At the DFT (r2SCAN) level, an isolated Cu solute atom in CaBe2Ge2-type SrPd₂Sb₂ (remark: it replaces Pd; with a chemical potential of -0.84 eV for the replaced atom) shows a ΔH_sol (elemental solute reference) of -0.05 eV.
According to DFT (r2SCAN), a dilute Mo solute in YPd5Al2 in I4/mmm (remark: it replaces Y; with a chemical potential of -2.23 eV for the replaced atom) has a ΔH_sol (elemental solute reference) of 1.84 eV.
At the DFT (r2SCAN) level, a dilute P solute in CoNi3Si4 in P21/m (remark: it replaces Si; with a chemical potential of -0.31 eV for the replaced atom) shows a ΔH_sol (elemental solute reference) of -0.48 eV.
At the DFT (r2SCAN) level, an isolated La solute atom in strontium rhodium oxide Sr₂RhO₄ in I4/mmm (remark: it replaces Sr; with a chemical potential of -5.11 eV for the replaced atom) shows a ΔH_sol (elemental solute reference) of -7.73 eV.
At the DFT (r2SCAN) level, an isolated W solute atom in molybdenum nitride MoN in P6₃/mmc (remark: it replaces Mo; with a chemical potential of 0.0 eV for the replaced atom) shows a ΔH_sol (elemental solute reference) of 0.17 eV.
According to DFT (r2SCAN), a dilute P solute in Hf5Ge3 in P63/mcm (remark: it replaces Ge; with a chemical potential of -1.13 eV for the replaced atom) has a ΔH_sol (elemental solute reference) of -1.95 eV.
According to r2SCAN+rVV10, an isolated As solute atom in alpha-SnO in P4/nmm (remark: it replaces Sn; with a chemical potential of 0.0 eV for the replaced atom) has a ΔH_sol (elemental solute reference) of 2.15 eV.
At the DFT (r2SCAN) level, an isolated S solute atom in ScV₂Al₂₀ intermetallic in Fd3̄m (remark: it replaces Al; with a chemical potential of 0.0 eV for the replaced atom) shows a ΔH_sol (elemental solute reference) of -0.29 eV.
At the DFT (r2SCAN) level, an isolated Ba solute atom in D03 Cu₃Al (remark: it replaces Al; with a chemical potential of -0.61 eV for the replaced atom) shows a ΔH_sol (elemental solute reference) of 4.46 eV.
According to DFT (r2SCAN), an isolated Sn solute atom in thorium rhodium germanide ThRh₂Ge₂ in I4/mmm (remark: it replaces Ge; with a chemical potential of -0.73 eV for the replaced atom) has a ΔH_sol (elemental solute reference) of 0.15 eV.
At the DFT (r2SCAN) level, a dilute In solute in B2 RhAl in Pm-3m (remark: it replaces Al; with a chemical potential of -2.33 eV for the replaced atom) shows a ΔH_sol (elemental solute reference) of -0.41 eV.
At the DFT (r2SCAN) level, an isolated Al solute atom in omega-Hf (remark: it replaces Hf) shows a ΔH_sol (elemental solute reference) of -0.46 eV and a volume change ΔV of -4.2 Å³ per solute atom.